First-principles data

We ran r2SCAN meta-GGA on Ni on Ru's site at the coherent twin boundary on (10-11) in Ru [P63/mmc] and found that its Q_Bader of Ni on the tighter site of the fault plane is -0.02 e, its Ni nearest-neighbour distance at the tighter fault-plane site is 2.512 Å, its Bader charge on Ni in the bulk-like region far from the fault is 0.01 e, its nearest-neighbor distance of Ni far from the fault is 2.633 Å and its relaxation volume at a bulk-like site far from the fault plane is -2.4 Å3.